Simulation summary

HSE06 predicts that In_Al in ordered Ga0.5Al0.5Sb (P-4m2) (alloy with ordered site occupancies) has an only stable charge of 0.00 e.
DD-RSH-CAM gives Sc on Ga's site in Ga7AlAs8 (F-43m) (an ordered alloy, on the 24g site with 4 As neighbours at a mean 2.46 Å) an only stable charge of 0.00 e.